DFT results

Crystal, Symmetry, Case, Functional, Remark, Result
BaScAs, P4/nmm, "(101) surface, 15.9 Å film", HSE06 hybrid DFT, -, calculated band gap 0.00 eV
tetragonal As2KORbSc2(100) slab, #107, 4.3 Å thick layer, r²SCAN+D3(BJ)-ATM, doubtful: it includes the strain energy of another functional's geometry, surface energy 0.81 J/m^2